crystal  case  functional  remark  ⁶⁷Zn quadrupole coupling C_Q (eQV_zz/h) [MHz]  EFG asymmetry parameter η
amorphous InGaZnO4 (cooled at 3 K/ps)  Zn atom (bonded to 4 O at 1.95 to 2.00 Å), defect-free, quenched sample 4  r²SCAN  such values missed their lab check; a learned potential made the glass  10.2  0.52